Computed values

DFT-PBEsol predicts that a neutral Zn vacancy in Y4Au3Zn (P4/mmm) (32-atom cell) has a near-Fermi-level density of states (DOS, window half-width ≈ 0.4 eV) of 0.754 states/eV per atom.
hybrid DFT (HSE06) gives a neutral Ga vacancy (9-fold site) in La2ZnGa2 (C2/m, #12) (30-atom host supercell) a near-Fermi-level density of states (DOS, window half-width ≈ 0.4 eV) of 0.558 states/eV per atom.
DFT-PBEsol predicts that Bi substituting for P in MnP-type WP (Pnma) (1 in 16) has a near-Fermi-level density of states (DOS, window half-width ≈ 0.4 eV) of 0.494 states/eV per atom.
DFT (r2SCAN) gives a neutral Ti vacancy (10-fold site) in Ti2RhNiSb2 (R3m, #160) (24-atom host supercell) a near-Fermi-level density of states (DOS, window half-width ≈ 0.4 eV) of 0.085 states/eV per atom.
hybrid DFT (HSE06) gives a neutral Si vacancy (site 6 of 10) in Sn3GeSi10 (Cm, #8) (42-atom host supercell) a near-Fermi-level density of states (DOS, window half-width ≈ 0.4 eV) of 0.162 states/eV per atom.
hybrid DFT (HSE06) predicts that Re incorporated on the Pt sublattice (next to 3 Pt and 3 Te) in mitrofanovite Pt3Te4 (1 in every 12 substituted) has a near-Fermi-level density of states (DOS, window half-width ≈ 0.4 eV) of 0.270 states/eV per atom.
hybrid DFT (HSE06) predicts that Sn incorporated on the Bi sublattice in Zr6PdBi2 (P31m, #157) (1 in every 6 substituted) has a near-Fermi-level density of states (DOS, window half-width ≈ 0.4 eV) of 0.538 states/eV per atom.
DFT (r2SCAN) predicts that CuIn (C2/m, #12) has a near-Fermi-level density of states (DOS, window half-width ≈ 0.4 eV) of 0.227 states/eV per atom.
BLYP gives PtAl4Si (P4/mmm, #123) a near-Fermi-level density of states (DOS, window half-width ≈ 0.4 eV) of 0.303 states/eV per atom.
hybrid DFT (HSE06) gives B incorporated on the N sublattice (next to 6 Nb) in ZrNb3N4 (P-6m2, #187) (1 in every 16 substituted) a near-Fermi-level density of states (DOS, window half-width ≈ 0.4 eV) of 0.246 states/eV per atom.
v2-sregTM gives Sr4MoVO8 (Cmmm, #65) a near-Fermi-level density of states (DOS, window half-width ≈ 0.4 eV) of 0.255 states/eV per atom, a degree of spin polarisation around E_F of 68.67 % and a max. atomic spin moment m_s of 1.276 μ_B.
r2SCAN+D3(BJ)-ATM gives a neutral Ga-on-Pt antisite defect (site 3 of 4) in Hf2Pt9Ga (P4/mmm, #123) (24-atom host supercell) a near-Fermi-level density of states (DOS, window half-width ≈ 0.4 eV) of 0.295 states/eV per atom.
DFT (r2SCAN) gives Sc incorporated on the Y sublattice in tetragonal YSi2 (1 in every 10 substituted) a near-Fermi-level density of states (DOS, window half-width ≈ 0.4 eV) of 0.396 states/eV per atom.
hybrid DFT (HSE06) gives Ga3Al2P2Sb3 (R3m, #160) (remark: doubtful: the average over energy may be far from the value at the Fermi level itself, and can even change the other way) a near-Fermi-level density of states (DOS, window half-width ≈ 0.4 eV) of 0.018 states/eV per atom.
rev-vdW-DF2 predicts that Bi incorporated on the Se sublattice (site 3 of 5) in NbMo3S3Se5 (Cm, #8) (1 in every 10 substituted) has a near-Fermi-level density of states (DOS, window half-width ≈ 0.4 eV) of 0.453 states/eV per atom.
r2SCAN+rVV10 gives a neutral Co vacancy (next to 6 Co, 6 Ga and 2 Ge) in Co6Ga5Ge (Cmmm) (36-atom cell) a near-Fermi-level density of states (DOS, window half-width ≈ 0.4 eV) of 0.445 states/eV per atom, a degree of spin polarisation around E_F of 18.43 %, a cell spin magnetic moment of 7.996 μ_B and a max. atomic spin moment m_s of 0.821 μ_B.
OFR2 predicts that K2NaCdF6 (I4/m, #87) (remark: doubtful: the average over energy may be far from the value at the Fermi level itself, and can even change the other way) has a near-Fermi-level density of states (DOS, window half-width ≈ 0.4 eV) of 0.555 states/eV per atom.
optB88-vdW predicts that a neutral Se vacancy (site 5 of 8) in Nb2WMoSe8 (P1, #1) (24-atom host supercell) (remark: doubtful: the cells may differ in a second way, such as a distortion that only some of them made, so their differences needn't come from the stated change) has a near-Fermi-level density of states (DOS, window half-width ≈ 0.4 eV) of 0.401 states/eV per atom.
HSE12s gives the neutral Sb self-interstitial in Y5ScSb6 (C2/m, #12) (36-atom host supercell) a near-Fermi-level density of states (DOS, window half-width ≈ 0.4 eV) of 0.165 states/eV per atom.
mTASK gives neutral Li at an interstitial site in TiTaV2O6 (R3, #146) (40-atom host supercell) (remark: doubtful) a near-Fermi-level density of states (DOS, window half-width ≈ 0.4 eV) of 0.062 states/eV per atom, a degree of spin polarisation around E_F of -87.95 %, a cell spin magnetic moment of 19 μ_B and a max. atomic spin moment m_s of 2.633 μ_B.
DFT (r2SCAN) predicts that a neutral Cu vacancy in Cu6SnO8 (Fm-3m) (30-atom cell) has a near-Fermi-level density of states (DOS, window half-width ≈ 0.4 eV) of 0.420 states/eV per atom.
DFT (LDA) predicts that substitutional Re in face-centered cubic Pd (1 in every 27 substituted) has a near-Fermi-level density of states (DOS, window half-width ≈ 0.4 eV) of 1.543 states/eV per atom.
DFT-PBEsol gives a neutral Fe vacancy (next to 4 Fe and 4 Ni) in Fe2NiGa (F-43m) (32-atom cell) a near-Fermi-level density of states (DOS, window half-width ≈ 0.4 eV) of 0.751 states/eV per atom, a degree of spin polarisation around E_F of -27.18 %, a cell spin magnetic moment of 34.74 μ_B and a max. atomic spin moment m_s of 2.604 μ_B.
r2SCAN+rVV10 gives La2MnRh4Ge3 (P-4m2, #115) (remark: not the ground state) a near-Fermi-level density of states (DOS, window half-width ≈ 0.4 eV) of 0.550 states/eV per atom, a degree of spin polarisation around E_F of -4.41 % and a max. atomic spin moment m_s of 3.989 μ_B.